Calculated properties

transition-state theory on r²SCAN+rVV10 predicts that one H2O molecule in a-SiO_x with x = 1.75 (simulation cell: Si40O70) (at the migration bottleneck of one glass model, inside a ring with 11 Si and 9 O members, centred 2.03 Å from the nearest atom before gas insertion, tightest contact 1.68 Å from guest H to host O) (remark: not checked against measurements; the glass is a bond-switching model; may hold only below about 10^3 Pa; uncertain by an order of magnitude or more; a real film may be far more permeable) has a log₁₀ gas permeability in mol·m/(m²·s·Pa), that cell, dilute limit, 25 °C of -21.4.